Formula & Symmetry & System & Method & Energy relative to the unstrained cell [meV/atom] & Mean in-plane stress, positive in tension [GPa] \\
\hline
HfTiO4 & I-4m2 & +2.4% biaxial strain in the (001) plane & PET-MAD-S 1.6 (machine-learned potential) & 12.60 & 6.612 \\
In2GaN3 & Cm & -1.5% biaxial strain in the (010) plane & GFN1-xTB (tight binding) & 3.314 & -2.276 \\